DFT results

DFT-r2SCAN run on Ba₂MgAu₃Zn₄ (P4̄m2) finished: electric field gradient asymmetry η at the barium nucleus = 0.12
DFT-r2SCAN run on Pt₂ZrGe (Cmcm) finished: electric field gradient asymmetry η at the germanium nucleus = 0.25
DFT-r2SCAN run on Cu₂AuAsSe₄ (I4̄2m) finished: electric field gradient V_zz at Au = 8.12 ×10²¹ V/m², electric field gradient asymmetry η at the gold nucleus = 0.00
r2SCAN+rVV10 run on F-43m ScNiBi(110) on Fd-3m C(110) finished: work of interfacial separation = 2.90 J/m^2, potential step due to the interface dipole = -1.69 eV